{"formula": "Ni2PdPtSi4", "sg": "Pm", "case": "+1% biaxial strain parallel to (010)", "xc": "SevenNet-0 (machine-learned potential)", "elastic strain energy [meV per atom]": 0.671, "half-trace of the in-plane stress tensor (compression negative) [GPa]": 0.782}